DFT results

With r2SCAN on r2SCAN+rVV10 geometries, we obtain for a C atom (in CH3Ga; bonded to 3 H and Ga) of reacted GaMe3 (split into CH3Ga (on Ru), CH3 (on Ru) and CH3 (on Al and Ru)) on bare RuAl (110) substrate (coverage 1.00 per nm²) (remark: other products may be lower) a net Bader charge of the carbon atom in the ground state of -0.38 e, a Bader atomic charge q(C) in the core-hole final state, hole charge counted of -1.20 e and an adsorbate's uptake of Bader electrons in response to core ionisation (overstates the charge transfer) of 0.81.

With r2SCAN ΔSCF, we obtain for an O atom (bonded to 1 Al at 1.87 Å and 3 Mo at 2.06 to 2.29 Å; 2.9 Å from the defect's centre; 1.4 Å outside the electrode's outer plane) at interstitial H (1.1 Å outside the electrode's outer plane) in a stack of amorphous Al2O3 between Mo(110) electrodes with 6.2 more O per nm² (remark: atoms' shifts narrowly missed their lab check; one small model of the interface; the stack has a lower, rebuilt form) an O 1s chemical shift relative to the same atom in the absence of the defect of -0.06 eV.

With transition-state theory on rev-vdW-DF2//r2SCAN+rVV10, we obtain for the reaction [C5H14NSi]* + Ru(EtCp)(NC4H4) → EtCp* + [C5H14NSi]Ru(NC4H4)* (Ru(EtCp)(NC4H4) = (ethylcyclopentadienyl)(pyrrolyl)ruthenium) at a full inhibitor layer of (dimethylamino)trimethylsilane (bound by SiMe3(NMe2) → SiC5H14N* + ½ H2; 1.9 per nm²) on clean Ru(0001) surface (1.57 nm² cell, gas at 10 Pa) (remark: not checked against measurements; from a constrained structure, not a true saddle; with estimated vibrations) a log10 of the rate constant from the adsorbed state in s⁻¹ at 250 °C of -34.1.

Calculations on the initial uptake of (2,4-dimethylpentadienyl)(ethylcyclopentadienyl)ruthenium after the inhibitor butanethiol (100 Pa; a full layer wherever it stays) on bare TiN(100) surface relative to an amorphous Si₃N₄ surface with NH₂ and NH densities of 4.3 and 4.3 nm⁻² (precursor at 10 Pa) with transition-state theory on optB88-vdW//r2SCAN+rVV10 (no better than guessing on published processes) (remark: r2SCAN+rVV10 missed its lab check on sticking probabilities; first steps on ideal surfaces, not a film's selectivity; one patch of a glass that a learned potential made; the limits are for a further step that takes 1 s or no time; the slab has a lower form; this approach missed its lab check on selectivity; uptake on Si3N4 may be too low; uptake on TiN(100) is rough) yield a lower limit of log10(uptake rate on TiN(100) / uptake rate on Si₃N₄) at 150 °C of -84.1 and an upper end of the estimated range of log10 of the TiN(100)-to-Si₃N₄ uptake rate ratio at 150 °C of -76.1.

Calculations on CH₃CHCH₂ adsorption on Ni-terminated δ-Ni₂Si(100), axes ordered b < a < c with detailed balance with unit sticking on r2SCAN+rVV10//rev-vdW-DF2 (remark: the same calculation in rev-vdW-DF2 missed its lab check on binding energies) yield a log10 of the desorption rate constant in s⁻¹ at 200 °C of 1.2, a log10 of the desorption rate constant in s⁻¹ at 300 °C of 3.9 and a log10 of the desorption rate constant in s⁻¹ at 400 °C of 5.8.

Calculations on interstitial N in cubic In₂O₃ (charge +1, C1 symmetry, local vibrational mode: the only one, mainly a stretch of O-N) with r2SCAN yield a mode kinetic energy fraction on the defect N of 0.53, a modal KE fraction (O neighbour, 1.25 Å from defect N) of 0.47 and a displacement angle θ relative to ⟨110⟩ (defect N) of 18 degrees.

Calculations on the isolated neutral Mn–Au diatomic system (lowest electronic state found, relative to the separate atoms) with scalar-relativistic r2SCAN (remark: not checked against measurements) yield an interatomic potential energy U(r) at r = 0.3 Å of 10830.9 eV, an interatomic potential energy U(r) at r = 0.35 Å of 7182.7 eV, an interatomic potential energy U(r) at r = 0.4 Å of 4876.4 eV, an interatomic potential energy U(r) at r = 0.45 Å of 3423.4 eV, an interatomic potential energy U(r) at r = 0.5 Å of 2471.7 eV and an interatomic potential energy U(r) at r = 0.6 Å of 1343.7 eV.

Calculations on a Ga atom (bonded to 4 O at 1.85 to 1.88 Å) (the lower in coupling of 2 such) in a-In–Ga–Zn–O with cation ratio In:Ga:Zn = 1:3:2 (defect-free, quenched sample 7) with r2SCAN (remark: such values missed their lab check; a learned potential made the glass) yield a quadrupole interaction constant C_Q of the ⁷¹Ga nucleus of -14.7 MHz and an electric field gradient asymmetry parameter of 0.62.